{"compound": "ordered In0.625Ga0.375As", "space_group": "C2/m, no. 12", "method": "r2SCAN meta-GGA", "B0 [GPa]": 74}
{"compound": "In3LaMg4", "space_group": "P4/mmm, no. 123", "method": "HISS", "B0 [GPa]": 47}
{"compound": "LiO2Ta", "space_group": "R3m, no. 160", "method": "DFT (PBEsol)", "B0 [GPa]": 168}
{"compound": "As2Nb", "space_group": "C2/m, no. 12", "system": "starting from the C2 structure", "method": "DFT (PBEsol)", "B0 [GPa]": 140}
{"compound": "AlCu4Pt2", "space_group": "R3m, no. 160", "method": "PET-OMat-S (machine-learned potential)", "B0 [GPa]": 156}
{"compound": "Ce2Ir2Mn", "space_group": "C2/m, no. 12", "method": "PET-OMat-S (machine-learned potential)", "B0 [GPa]": 101}
{"compound": "Au2Mo", "space_group": "P6/mmm, no. 191", "method": "MACE-MPA-0 (machine-learned potential)", "B0 [GPa]": 178}
{"compound": "PdY", "space_group": "Cmcm, no. 63", "system": "in the YCu lattice", "method": "r2SCAN meta-GGA", "B0 [GPa]": 104}
{"compound": "As3B6InN4", "space_group": "Imm2, no. 44", "method": "PET-OMat-S (machine-learned potential)", "B0 [GPa]": 181}
{"compound": "AgC2Cs", "space_group": "P4_2/mmc, no. 131", "method": "r2SCAN meta-GGA", "B0 [GPa]": 24}
{"compound": "PtRh2V3", "space_group": "P4/mmm, no. 123", "method": "r2SCAN meta-GGA", "B0 [GPa]": 256}
{"compound": "N2YZr", "space_group": "P4/mmm, no. 123", "method": "r2SCAN meta-GGA", "B0 [GPa]": 214}
{"compound": "AuLi3Te2", "space_group": "I4_132, no. 214", "method": "SevenNet-0 (machine-learned potential)", "B0 [GPa]": 11}
{"compound": "C6Ge3NbTa2", "space_group": "P3m1, no. 156", "method": "r2SCAN meta-GGA", "B0 [GPa]": 191}
{"compound": "AsGa3PSb", "space_group": "P3m1, no. 156", "method": "DFT (PBEsol)", "B0 [GPa]": 65}
{"compound": "MoAg7", "space_group": "I4/mmm", "method": "r2SCAN meta-GGA", "remark": "not the ground state", "B0 [GPa]": 100}